Calculated properties

the reaction Mo(CH2CHCH2)Cp(CO)2* → Mo(cyclo[CCHCHCHCH])(CH2CHCH2)(CO)2* + H* on Mo(111) was studied in rev-vdW-DF2 (remark: this method missed its lab check), where its activation barrier from the adsorbed reactant equals 0.60 eV and its energy of the transition state relative to the gas-phase reactant equals -3.29 eV.
Within RPBE//rev-vdW-DF2, the elementary step Si2Cl6* → SiCl2SiCl3* + Cl* on the Ni-terminated (100) surface of δ-Ni2Si (axes b < a < c) (remark: the saddle is mainly another motion than the bond's breaking; the reactant is unbound in this method, so this means little) is found to have an activation barrier from the adsorbed reactant of 0.45 eV.
breakdown of CH2C(C)C(C)CH already adsorbed on ruthenium (10-11) into CH2CC* and CHCC* was studied in r2SCAN+rVV10//rev-vdW-DF2 (remark: the same calculation in rev-vdW-DF2 missed its lab check), where its activation barrier from the adsorbed reactant equals 0.87 eV.
Within optB88-vdW//rev-vdW-DF2, the surface reaction Ir(cyclo[C(CHCH3)CHCHCHCH])_ads → Ir_ads + cyclo[C(CHCH3)CHCHCHCH]_ads on Ir(211) (remark: the same calculation in rev-vdW-DF2 missed its lab check; the saddle has no imaginary mode on a rigid slab) is found to have an activation barrier from the adsorbed reactant of 0.93 eV.
SiHF3(ads) → SiF3(ads) + H(ads) on Si-terminated tetragonal MoSi2(112) was studied in optB88-vdW//rev-vdW-DF2 (remark: the same calculation in rev-vdW-DF2 missed its lab check), where its activation barrier from the adsorbed reactant equals 0.68 eV and its energy of the transition state relative to the gas-phase reactant equals 0.39 eV.
Within r2SCAN+rVV10//rev-vdW-DF2, the reaction CH3C(CH)NC* → CH3CCH* + CN* on Ni/Si-terminated NiSi(111) (remark: the same calculation in rev-vdW-DF2 missed its lab check; the surface itself rearranges) is found to have an activation barrier from the adsorbed reactant of 0.82 eV.
Within RPBE//rev-vdW-DF2, the elementary step CH2CH* → CH2* + CH* on Si-terminated PtSi(011) (b < a < c setting) is found to have an activation barrier from the adsorbed reactant of 2.38 eV.
Within RPBE//rev-vdW-DF2, decomposition of adsorbed P(CH3)2 to adsorbed PCH3 and adsorbed CH3 on Al-terminated θ-CuAl2(001) is found to have an activation barrier from the adsorbed reactant of 1.51 eV.
Within r2SCAN+rVV10//rev-vdW-DF2, the dissociation of adsorbed AlI into adsorbed Al and I on the Al-terminated Al3Ta(110) surface (remark: the same calculation in rev-vdW-DF2 missed its lab check; the surface itself rearranges; the saddle has no imaginary mode on a rigid slab) is found to have an activation barrier from the adsorbed reactant of 0.08 eV.
Ta(NH)F* dissociation into TaF* + NH* on the nitrogen-terminated (10-11) surface of ε-TaN was studied in optB88-vdW//rev-vdW-DF2 (remark: the same calculation in rev-vdW-DF2 missed its lab check; the saddle has no imaginary mode on a rigid slab), where its activation barrier from the adsorbed reactant equals 0.73 eV.
the dissociation of adsorbed MoONCl3 into adsorbed MoONCl2 and Cl on Mo/N-terminated β-Mo2N(001) was studied in rev-vdW-DF2 (remark: this method missed its lab check), where its activation barrier from the adsorbed reactant equals 0.28 eV.
Within RPBE//rev-vdW-DF2, the reaction star-C4* → CCC* + C* on Si-terminated Mo3Si(110) (star-C4: three bare carbon atoms around a fourth) (remark: the surface itself rearranges) is found to have an activation barrier from the adsorbed reactant of 0.32 eV.
the reaction Ni(CH2CHCH2)2* → Ni(CH2CHCH2)(CH2CHCH)* + H* on Al/Ni-terminated NiAl(110) was studied in r2SCAN+rVV10//rev-vdW-DF2 (remark: the same calculation in rev-vdW-DF2 missed its lab check), where its activation barrier from the adsorbed reactant equals 0.57 eV and its energy of the transition state relative to the gas-phase reactant equals -0.53 eV.
the loss of hydrogen from SiHOC(CH3)(CHC(CH3)(O))* to form SiOC(CH3)(CHC(CH3)(O))* and H* on the RuSi(110) facet (CsCl-type, Ru/Si-terminated) was studied in rev-vdW-DF2 (remark: this method missed its lab check), where its activation barrier from the adsorbed reactant equals 0.85 eV.
the reaction RhO(Cp)* → RhO* + (Cp)* on Rh(211) was studied in optB88-vdW//rev-vdW-DF2 (remark: the same calculation in rev-vdW-DF2 missed its lab check; a bond is so stretched that an adsorbate may be little more than its pieces; the saddle has no imaginary mode on a rigid slab), where its activation barrier from the adsorbed reactant equals 0.21 eV.
the reaction CH2CH* → CH2C* + H* on Co(0001) was studied in r2SCAN+rVV10//rev-vdW-DF2 (remark: the same calculation in rev-vdW-DF2 missed its lab check), where its activation barrier from the adsorbed reactant equals 0.42 eV.
Within optB88-vdW//rev-vdW-DF2, the reaction NiF* → Ni* + F* on Si-terminated NiSi2(111) (remark: the same calculation in rev-vdW-DF2 missed its lab check; the saddle is mainly another motion than the bond's breaking) is found to have an activation barrier from the adsorbed reactant of 0.01 eV.
the reaction Rh(C2H5)(CO)2* → Rh(CO)2* + C2H5* on Al/Rh-terminated RhAl(110) was studied in optB88-vdW//rev-vdW-DF2 (remark: the same calculation in rev-vdW-DF2 missed its lab check), where its activation barrier from the adsorbed reactant equals 0.65 eV.
Within r2SCAN+rVV10//rev-vdW-DF2, the reaction Al(CH3CH(CH2)CH3)3F* → Al(CH3CH(CH2)CH3)3* + F* on Al-terminated RuAl(100) (remark: the same calculation in rev-vdW-DF2 missed its lab check; only an estimate, as no saddle converged) is found to have an activation barrier from the adsorbed reactant of 1.96 eV.
the decomposition of SiF3N(CH3)2* into N(CH3)2* + SiF3* on the Si-terminated (021) facet of TiSi2 in the C49 structure (cell axes a < c < b) was studied in RPBE//rev-vdW-DF2 (remark: DFT didn't follow the whole path; the reactant is unbound in this method, so this means little), where its activation barrier from the adsorbed reactant equals 1.30 eV.
Within r2SCAN+rVV10//rev-vdW-DF2, Co(cyclo[C(CHCH3)CHCHCHCH])* → Co* + cyclo[C(CHCH3)CHCHCHCH]* on Si-terminated CoSi2(111) (remark: the same calculation in rev-vdW-DF2 missed its lab check; the program warned about an electronic state) is found to have an activation barrier from the adsorbed reactant of 1.33 eV.